bare α-Al2O3(0001), surface Al atom (bonded to 3 O, and to O of the adsorbate; 0.5 Å above the adsorbate-free surface's top heavy atom) beside intact adsorbed CO2, coverage 0.73 per nm² by HSE06 ΔSCF on r2SCAN+rVV10 geometries => core-level Al 2p3/2 binding-energy shift (relative to the substrate's own line) 1.02 eV